First-principles data

Within r2SCAN + transition-state theory, an interstitial H2 molecule in amorphous InGaZnO4 of low density (5.24 g/cm³) (mean over sites beside voids) (remark: a learned potential made the glass; not checked against measurements) is found to have a log10 of the lowest-barrier hop's rate per second (charge 0, H2 moves to another place, at 100 °C) of -1.7, a log10 of the lowest-barrier hop's rate per second (charge 0, H2 moves to another place, at 250 °C) of 2.1 and a log10 of the lowest-barrier hop's rate per second (charge 0, H2 moves to another place, at 400 °C) of 4.1.
The band of the bend of OH bonded to Si (mixed with the Si-O stretch of OH bonded to Si; motion of the slab's own bonds; the higher in wavenumber of 2 such; one mode per cell) at the reacting site after the step O-HfCl3* + H2O → O-HfCl2(OH)* + HCl (earlier: HfCl4 binds at O-H and loses Cl as HCl) on α-cristobalite SiO2(101) with 4.9 single silanols per nm² (1.6 nm² cell) was studied in rev-vdW-DF2 (remark: not checked against measurements; the product may have lower forms), where its infrared intensity (per cell, field normal to the surface) equals 0.0 km/mol.